DFT results

Formula; Symmetry; System; Functional; Remark; Result
the intermediate in the aqueous cleavage of the Si-O bond of Si(CH2Cl)(OH)2-OSiH3 (a cluster model of a low-k film or a silane's monolayer) by water (helped by H3PO4); -; "3 further explicit waters, etchant at 1 mol/L, associative path; at this point: adduct"; ωB97M-V/SMD//B3LYP-D4; -; "Wiberg index of the scissile Si–O bond to the leaving group 0.55; net atomic charge of the silicon centre from intrinsic atomic orbitals 1.76 e; IAO-derived partial atomic charge on the O being displaced -1.01 e"
HF/a-InGaZnO4 (coverage 1.7 nm⁻², clean starting surface); -; removal of one surface atom as H2O(g), in-plane supercell area: 1.16 nm2; rev-vdW-DF2//r2SCAN+rVV10; "not checked against measurements; a rebuilt layer, which a real surface needn't reach; an upper bound; one patch of a glass that a learned potential made"; lowest-energy removal cost among the sites examined, any ligands taken off the surface 2.48 eV
Be–Cu pair (neutral atoms, isolated); -; sign convention: + for a positive Cu end, state: lowest found; scalar-relativistic r2SCAN; -; "dipole moment function μ(R) at R = 0.8 Å -0.99 D; dipole moment function μ(R) at R = 0.9 Å 0.19 D; dipole moment function μ(R) at R = 1 Å 0.34 D; dipole moment function μ(R) at R = 1.1 Å 0.46 D; dipole moment function μ(R) at R = 1.2 Å 0.57 D; dipole moment function μ(R) at R = 1.3 Å 0.66 D"
Heusler LuCu2In; -; -; r²SCAN; not checked against measurements; "PDOS_Lu-s(EF)/ΣPDOS(EF) 1 %; Lu d-state weight in the summed PDOS at EF 51 %; PDOS_Cu-s(EF)/ΣPDOS(EF) 5 %; Cu p contribution to the projected density of states at the Fermi level 5 %; Cu d-state weight in the summed PDOS at EF 14 %; PDOS_In-s(EF)/ΣPDOS(EF) 1 %"
Zn(Me-amd) adsorbed on Co(0001); -; Me-amd: N,N'-dimethylacetamidinate; rev-vdW-DF2; some starts fell apart, so it may be short-lived; "minimum bond length from adsorbed-species zinc to surface cobalt 2.42 Å; minimum bond length from adsorbed-species nitrogen to surface cobalt 2.00 Å; r_max(C–N), adsorbate-internal bonds 1.47 Å; d(C–C) in the adsorbate 1.51 Å; d(Zn–N) in the adsorbate 1.94 Å"
gaseous PbOF2; -; name: difluorooxolead; ωB97X-D3(BJ); -; "distance between the lead and oxygen atoms 1.892 Å; distance from central Pb to ligand F 1.991 Å; F–Pb–F valence angle 93 °; smallest angle between Pb–F and Pb–O bonds at the same Pb atom 133 °; maximum bond angle θ(F-Pb-O) 134 °"
NH3* on Ir(111) at an EtCp precoverage of 1.2 nm⁻²; -; periodic surface cell of 1.61 square nanometres; r2SCAN+rVV10//rev-vdW-DF2; "the same calculation in rev-vdW-DF2 missed its lab check on clean surfaces; the clean surface's cell may differ in width"; ΔΔE_ads vs. clean surface (positive = weaker binding) 0.28 eV
wurtzite AlN; P63mc; molybdenum substitutional on aluminum; r²SCAN; this charge state isn't settled; "dNN(Mo–N) at q = 0 2.05 Å; Mo displacement from the ideal lattice site, charge state 0 0.16 Å"